DFT results

Q: What does r2SCAN ΔSCF on r2SCAN+rVV10 geometries give for a surface Hf atom (bonded to 6 O, and to N of the adsorbate; 1.1 Å below the adsorbate-free surface's top heavy atom) beside reacted SiMe3(NHSiMe3) (split into C3H10NSi (on Hf) and C3H9Si (on O)) on pristine (001) facet of m-HfO₂ (adsorption density 0.95 nm⁻²) (remark: its lab check passed, but had no case like this; the surface is metastable, as it has a lower form; other products may be lower; less sure for a transition metal in a compound)?
A: The XPS chemical shift of Hf 4f7/2 from the substrate component is -0.20 eV, the Hf 4f7/2 initial-state shift vs. the substrate line is -0.20 eV and the final-state (screening) contribution to the Hf 4f7/2 binding energy shift from the substrate line is 0.00 eV.

Q: What does HSE06 ΔSCF on r2SCAN+rVV10 geometries give for a Hf atom (in C7H12HfNO; bonded to O, N and 5 C, and to 3 O of the surface) of the adsorbed product of the step O-Hf(C5H5)(NMe2)2* + H2O → O-Hf(C5H5)(NMe2)(OH)* + HNMe2 (earlier: HfCp(NMe2)3 binds at O-H and loses NMe2 as HNMe2) on hydroxylated h-La₂O₃(0001) with 10.0 OH nm⁻² (adsorption density 0.83 nm⁻²) (remark: not checked against measurements; one of several forms of this termination; the surface is metastable, as it has a lower form; the product may have lower forms; a little less sure, as it converged slowly; less sure for a transition metal in a compound)?
A: The Hf 4f7/2 CLS (reference: Hf coordinated to 3 N and 5 C in a free CpHf(NMe2)3 molecule) is -0.68 eV.

Task: estimate the RPBE ΔSCF on r2SCAN+rVV10 geometries result for a Hf atom (in C13H17HfO; bonded to O and 10 C, and to O of the surface) of reacted Hf(MeCp)2Me(OMe) (split into C13H17HfO (on Mo and O) and CH3 (on Mo)) on Mo(110)-(2×1)-O (θ = 1/2, 3-fold hollow sites) (adsorption density 0.55 nm⁻²) (remark: not checked against measurements; other products may be lower; less sure for a transition metal in a compound).
Answer: core-level Hf 4f7/2 binding-energy shift (relative to Hf bonded to O and 11 C in gaseous Hf(MeCp)2Me(OMe), after adding the adsorbate-free surface's work function) 0.34 eV

Task: estimate the r2SCAN ΔSCF on r2SCAN+rVV10 geometries result for a Hf atom (in Cl2Hf; bonded to 2 Cl, and to 2 O of the surface) of the adsorbed product of the step O-HfCl3* + H → O-HfCl2* + HCl (earlier: HfCl4 binds at O-H and loses Cl as HCl) on SiO₂(101) (α-cristobalite, single SiOH: 4.9 nm⁻²) (adsorption density 0.61 nm⁻²) (remark: not checked against measurements; the product may have lower forms; about the mean of a spin-split line; less sure for a transition metal in a compound).
Answer: Hf 4f7/2 binding energy shift relative to Hf bonded to 4 Cl in gas-phase HfCl₄ -2.05 eV, initial-state contribution to the Hf 4f7/2 core-level shift relative to Hf bonded to 4 Cl in gas-phase HfCl₄ -1.45 eV and final-state contribution to the Hf 4f7/2 core-level shift relative to Hf bonded to 4 Cl in gas-phase HfCl₄ -0.60 eV

Task: estimate the RPBE ΔSCF on r2SCAN+rVV10 geometries result for a Hf atom (bonded to 4 I, and to Co and 3 Si of the surface) of intact adsorbed HfI4 on adsorbate-free CoSi₂(111) cut to expose an intact Si-Co-Si sandwich layer (adsorption density 0.91 nm⁻²) (remark: not checked against measurements; at best metastable, as a reacted form is lower; less sure for a transition metal in a compound).
Answer: Hf 4f7/2 BE shift from Hf with 4 bonded I neighbors in HfI₄ vapor (WF of the adsorbate-free surface added) -2.15 eV

Task: estimate the RPBE ΔSCF on r2SCAN+rVV10 geometries result for a Hf atom (bonded to 3 N and 5 C) of intact adsorbed HfCp(NMe2)3 on bare NiSi(010), in the setting Pnma, whose b is the shortest axis (coverage 0.44 per nm²) (remark: not checked against measurements; the thin slab distorts; the surface is metastable, as it has a lower form; less sure for a transition metal in a compound).
Answer: core-level Hf 4f7/2 binding-energy shift (relative to Hf bonded to 3 N and 5 C in gaseous HfCp(NMe2)3, after adding the adsorbate-free surface's work function) 0.32 eV